Calculated properties

At the r2SCAN level, NiTa (#129) shows a frequency of the lowest Γ-point optical mode (negative values denote imaginary frequencies) of 142.2 cm-1.
At the HSE06 level, ScYAlN3 (P-3m1) shows a calculated minimum direct energy gap of 2.174 eV.
According to r2SCAN, MgZn5Se6 (P3m1) (remark: without LO-TO splitting) has a highest phonon wavenumber at q = 0 (without LO–TO splitting) of 329 cm-1.
At the LDA level, ordered WS1.75Se0.25 (#8) (remark: doubtful: it includes the strain energy of another functional's geometry) shows an E_f of -0.97 eV atom⁻¹.
At the HSE06 level, LiAsF6 (Fm-3m) shows a calculated electronic band gap of 8.06 eV.
At the r2SCAN level, ordered CaSe0.5Te0.5 (#160) shows a total-energy difference E − E_R-3m of 85.52 meV/atom.
According to PBEsol, Ti2CuC (P63/mmc) (remark: without LO-TO splitting) has a highest phonon wavenumber at q = 0 (without LO–TO splitting) of 637 cm-1.
At the r2SCAN level, Ba2CuGe2Zn (#187) (remark: doubtful) shows a free-carrier plasma energy in the c direction of 0.429 eV and a ρ × λ parallel to the c axis of 609.2 10⁻¹⁶ Ω m².
According to HSE06, ordered CsBa0.25Sr0.75Bi (#121) (+1.6% biaxial strain parallel to (001)) has an ε⊥ (normal to the (001) plane) of -1.421 %.
At the PBEsol+D3(BJ) level, Se2Te (#12) (-3% biaxial strain parallel to (100)) shows a volume per atom of 27.5 Å^3/atom.
According to PET-OMAD-S+D3(BJ) (machine-learned potential), MgAgCl3 (R-3) (+1.5% biaxial strain in the (0001) plane) has a strain energy of 1.567 meV/atom and an average in-plane stress (σxx + σyy)/2 (tensile > 0) of 0.716 GPa.
At the PET-OMAD-S (machine-learned potential) level, C2NiSc (#38) shows an isotropic shear modulus μ (Hill approximation) of 89.02 GPa, a VRH-averaged elastic modulus E of 227.7 GPa, a Poisson's ratio (Voigt–Reuss–Hill average) of 0.279, a polycrystalline longitudinal sound velocity of 7.543 km/s, a vt (polycrystal) of 4.179 km/s and a ΘD (elastic) of 635.0 K.